r2SCAN run on Ti₂TaW₃ in Cmmm (remark: without LO-TO splitting) finished: highest optical phonon frequency at Γ = 258 cm^-1
vdW-DF-cx run on NaLi₂P in Fm3̄m (remark: without LO-TO splitting) finished: highest optical phonon frequency at Γ = 363 cm^-1